Calculated properties

[PBE0-D3(BJ)//ωB97X-D3(BJ)] gas-phase oxidative addition Ru(cod)(CO)2 + H2O → RuH(cod)(OH)(CO)2, cod: 1,5-cyclooctadiene (remark: the same calculation in ωB97M-V missed its lab check on activation energies): ΔH‡ (298 K, singlet path, vs. separated reactants) = 81.9 kJ/mol
[CCSD(T)//ωB97X-D3(BJ)] InH2F + SiH4 → InH3 + SiH3F (gas-phase ligand exchange) (remark: not checked against measurements; its basis overbinds saddles with such heavy atoms, so the barrier is probably too low): ΔH‡ (298 K, singlet path, vs. separated reactants) = 2.6 kJ/mol
[r²SCAN-D4//ωB97X-D3(BJ)] the gas-phase reaction Hf(CH3O)(MeCp)2(CH3) + SiH3OSiOSiH3 → Hf(Si(CH3)(OSiH3)2)(CH3O)(MeCp)2, second reactant: a molecular model of a twofold Si, which is a silylene; surface modeled: silica (remark: not checked against measurements): ΔH‡ (298 K, singlet path, vs. separated reactants) = -9.0 kJ/mol
[PW6B95-D3(BJ)//ωB97X-D3(BJ)] gas-phase H2S activation by Mo(CO)5 through oxidative addition to yield MoH(SH)(CO)5 (remark: the same calculation in ωB97M-V missed its lab check on activation energies): ΔH‡ (298 K, singlet path, vs. separated reactants) = 4.8 kJ/mol
[ωB97M-V//ωB97X-D3(BJ)] the gas-phase oxidative addition Pt(CH3)2(CO) + SiH2Cl2 → Pt(SiH2Cl)(CH3)2Cl(CO) (remark: this method missed its lab check on activation energies): ΔH‡ (298 K, singlet path, vs. separated reactants) = -20.7 kJ/mol
[PW6B95-D3(BJ)//ωB97X-D3(BJ)] gas-phase reaction Al(CH3CH(CH3)O)(CH3)2 + Si(NH2)(OSiH3)3 → Al(CH3CH(CH3)O)(CH3)(NH2) + Si(CH3)(OSiH3)3, second reactant: a molecular model of an amino group on oxide; surface modeled: silicon oxynitride (remark: not checked against measurements): ΔH‡ (298 K, singlet path, vs. separated reactants) = 7.6 kJ/mol
[r²SCAN-D4//ωB97X-D3(BJ)] the gas-phase protolysis TiCl2F2 + HF → TiClF3 + HCl (remark: the same calculation in ωB97M-V missed its lab check on activation energies): ΔH‡ (298 K, singlet path, vs. separated reactants) = 6.3 kJ/mol
[r²SCAN-D4//ωB97X-D3(BJ)] the gas-phase protolysis SiH(N(CH3)2)3 + PH3 → CH3N(CH3)SiH(PH2)N(CH3)CH3 + HN(CH3)2 (remark: the same calculation in ωB97M-V missed its lab check on activation energies): ΔH‡ (298 K, singlet path, vs. separated reactants) = 130.9 kJ/mol
[ωB97M-V//ωB97X-D3(BJ)] gas-phase protolysis V(N(CH3)2)4 + N2H4 → V(N(CH3)2)3(NH2NH) + HN(CH3)2 (remark: this method missed its lab check on activation energies; part of the path wasn't followed, so the barrier may be higher): Δ‡H at 298 K (doublet PES, referenced to separated reactants) = 57.9 kJ/mol
[ωB97M-V//ωB97X-D3(BJ)] the gas-phase protolysis Ga(C2H5)3 + PH3 → Ga(C2H5)2(PH2) + C2H6 (remark: this method missed its lab check on activation energies): ΔH‡ (298 K, singlet path, vs. separated reactants) = 102.6 kJ/mol
[CCSD(T)//ωB97X-D3(BJ)] the gas-phase insertion TiBr4 + GeH2 → Ti(GeH2Br)Br3 (remark: the same calculation in ωB97M-V missed its lab check on activation energies; its basis overbinds saddles with such heavy atoms, so the barrier is probably too low): ΔH‡ (298 K, singlet path, vs. separated reactants) = -26.9 kJ/mol
[PBE0-D3(BJ)//ωB97X-D3(BJ)] NbI5 + SiCl4 → NbClI4 + SiCl3I (gas-phase ligand exchange) (remark: not checked against measurements): ΔH‡ (298 K, singlet path, vs. separated reactants) = 85.2 kJ/mol